First-principles data

At the PBE+D3(BJ) level, Al4Te2SeS (space group P3m1, No. 156) (+1.5% biaxial strain in the (0001) plane) shows an energy relative to the unstrained cell of 3.476 meV/atom and a mean in-plane stress, positive in tension of 1.396 GPa.
According to BLYP, the copper cadmium tungsten oxide Cu2CdWO4 (space group I4mm, No. 107) (at 8 GPa) has a volume of 13 Å³ per atom.
At the PBEsol level, PbMg5S3Se3 (space group Cm, No. 8) (at 4 GPa) (remark: doubtful) shows a hole mass (harmonic mean over directions) of 1.063 m_e.
According to LDA, HgMg3S2Se2 (space group P3m1) (-3% biaxial strain in the (11-20) plane) has an energy relative to the unstrained cell of 8.705 meV/atom and a mean in-plane stress, positive in tension of -1.727 GPa.